DFT results

1. stannite-type Cu2SiTe4Zn, Mo substitutional on Si, 1/5 substitution: DD-RSH-CAM calculated width of the largest electronic gap close to EF 1.337 eV, calculated E_gap (HOMO-LUMO) 1.337 eV, net spin magnetization integrated over the cell 2 Bohr magnetons, maximum atom-resolved spin moment 1.888 Bohr magnetons; vs experiment: undoped Cu2SiTe4Zn (tetragonal, I-42m): band gap = 1.47 eV